DFT results

monoclinic HfO2 in P21/c, interstitial Mo, net spin 1 μB at charge +1 and 0 μB at charge 0 | r²SCAN (remark: the spin is unsure; such energies were too low in their lab check) | classical (Franck-Condon) emission energy for radiative electron capture at charge +1: 0.25 eV | vertical photoionization energy for electron emission from charge state 0: 1.80 eV